RbTa(PO$_4$)$_2$ (C2/m) was studied in HSE06, where its calculated band gap equals 5.09 eV.

Within PBE, Hf$_3$AuO (Pm-3m) is found to have a formation energy per atom of -1.08 eV/atom.

Within PBE, KMnCrF$_6$ (F-43m) is found to have a max. atomic moment of 4.11 μB, a magnetisation μ$_{0M}$ of 0.70 T and an energy of the lowest non-ferromagnetic order relative to the ferromagnetic state of 13 meV per magnetic atom.

BaPt3Ge (P4/nmm) was studied in r2SCAN, where its cell volume per atom equals 20.4 A^3/atom.

Pt$_3$Te$_2$Se$_4$ (C2/m) was studied in optB86b-vdW, where its cell volume per atom equals 22.1 A^3/atom.

YScB$_8$ (P4/mbm) was studied in r2SCAN, where its G equals 125 GPa and its Young's modulus of elasticity equals 306 GPa.

Within r2SCAN, Be$_4$OF$_6$ (C2) is found to have a cell volume per atom of 9.6 A^3/atom.

CaVHO2 (P4/mmm) was studied in r2SCAN, where its cell volume per atom equals 10.5 A^3/atom.

LiPtGe (Pnma) (ISPIN = 1) was studied in r2SCAN, where its formation energy per atom equals -0.66 eV/atom.

Within r2SCAN+rVV10, Pa(BH$_4$)$_4$ (I-42m) is found to have a calculated direct gap E$_g$^dir of 0.72 eV.

Within r2SCAN, CdZrF$_6$ (Fm-3m) is found to have a density ρ of 3.48 g cm⁻³, an energy relative to competing phases of 29 meV per atom and a crystal binding energy relative to isolated atoms of 4.94 eV/atom.

Pd$_5$TlAs (P4/mmm) was studied in PBE, where its density ρ equals 11.36 g cm⁻³, its energy relative to competing phases equals -46 meV per atom, its crystal binding energy relative to isolated atoms equals 3.70 eV/atom and its electronic DOS g(E$_F$) equals 0.16 per eV per atom.

Within r2SCAN, BaPd$_5$As$_3$ (Cmcm) is found to have a density ρ of 8.69 g cm⁻³, an energy relative to competing phases of -38 meV per atom, a crystal binding energy relative to isolated atoms of 4.14 eV/atom and an electronic DOS g(E$_F$) of 0.39 per eV per atom.

Within HSE06, CaBiO$_2$I (P2$_1$/m) is found to have a calculated direct gap E$_g$^dir of 4.28 eV.

In the lab, HgSe (F-43m) shows a band gap of 0.0 eV (zero-gap material). Within HSE06, HgSe (I4/m) is found to have a calculated direct gap E$_g$^dir of 2.07 eV.

Experimentally, CuBr (F-43m) has a density of 5.05 g/cm³ and a cohesive energy of 134.8 kcal/mol, or 2.923 eV per atom (298 K). CuBr (Fddd) was studied in r2SCAN, where its density ρ equals 5.35 g cm⁻³, its energy relative to competing phases equals 86 meV per atom and its crystal binding energy relative to isolated atoms equals 2.90 eV/atom.

RbYbLuF6 (I4mm) was studied in r2SCAN, where its cell volume per atom equals 15.6 A^3/atom.

Within r2SCAN, CaCuN (P4$_2$/mmc) is found to have a density ρ of 4.31 g cm⁻³ and an energy relative to competing phases of -65 meV per atom.

K$_2$Mg$_2$BiSb (P4/nmm) was studied in r2SCAN with spin-orbit coupling, where its valence-band-edge spin splitting calculated with r²SCAN equals 0.000 meV, its valence-band-edge Rashba constant calculated with r²SCAN equals 0.00 eV Å, its r²SCAN spin-splitting energy ΔE at the CBM equals 0.000 meV, its r2SCAN Rashba coefficient α$_R$ at the CBM equals 0.00 eV Å and its r2SCAN VBM valley splitting equals 0.000 meV.

Within HSE06, CsTlF$_3$ (Fm-3m) is found to have a cell volume per atom of 22.6 A^3/atom.

Within r2SCAN+rVV10, Hf5FeTe2 (I4/mcm) is found to have a max. atomic moment of 2.55 μB, a magnetisation μ$_{0M}$ of 0.17 T, a magnitude of the spin polarisation P at the Fermi energy of 4 % and an energy of the lowest non-ferromagnetic order relative to the ferromagnetic state of 29 meV per magnetic atom.

Within r2SCAN, Cr$_2$Be$_3$Ga (R-3m) is found to have a max. atomic moment of 2.90 μB, a magnetisation μ$_{0M}$ of 0.00 T, a magnitude of the spin polarisation P at the Fermi energy of 0.0 % and an energy of the lowest non-ferromagnetic order relative to the ferromagnetic state of -304 meV per magnetic atom.

Within r2SCAN, LaWN3 (R3c) is found to have a cell volume per atom of 13.0 A^3/atom.

Within PBEsol, harmonic, RbCoO2 (Cmcm) is found to have a lowest non-acoustic phonon frequency at Γ using the PBEsol functional (negative values denote imaginary modes) of 69 cm⁻¹, a PBEsol maximum zone-center phonon frequency without the nonanalytic term of 661 cm⁻¹, a minimum phonon wavenumber over wave vectors that double the unit cell (DFT-PBEsol, negative when imaginary) of 36 cm⁻¹, a most negative phonon frequency (PBEsol, 0 if no imaginary modes) of 0 cm⁻¹, a highest phonon frequency calculated with PBEsol of 697 cm⁻¹ and an average phonon frequency (PBEsol) of 286 cm⁻¹.

Within r2SCAN, Pb$_2$ZnSi$_2$O$_7$ (P-42$_1$m) is found to have a density ρ of 6.31 g cm⁻³, an energy relative to competing phases of 1 meV per atom and a crystal binding energy relative to isolated atoms of 5.28 eV/atom.

Within r2SCAN, VOs (Pm-3m) is found to have a net spin moment of 0.36 Bohr magnetons per atom.

Cs2NaMn3P3 (P4/nmm) was studied in r2SCAN+rVV10, where its cell volume per atom equals 23.7 A^3/atom.

Within r2SCAN, ZrCoAs (R3m) is found to have a calculated direct gap E$_g$^dir of 0.56 eV.

Within r2SCAN, GdAu$_4$In (F-43m) (remark: the magnetic order is undecided) is found to have a max. atomic moment of 7.09 μB, a magnetisation μ$_{0M}$ of 0.00 T, a magnitude of the spin polarisation P at the Fermi energy of 0.0 % and an energy of the lowest non-ferromagnetic order relative to the ferromagnetic state of -3 meV per magnetic atom.

Ga$_2$O(SO$_4$)F$_2$ (Cc) was studied in r2SCAN, where its density ρ equals 4.24 g cm⁻³ and its crystal binding energy relative to isolated atoms equals 4.43 eV/atom.

Within r2SCAN+rVV10, K$_3$SbSe$_4$ (I-43m) is found to have an energy change ΔE on giving off solid Se of 0.29 eV/atom and a first-stage gravimetric selenium release capacity of 14.2 %.

Within r2SCAN, WCoSi (Ama2) is found to have an incompressibility of 304 GPa.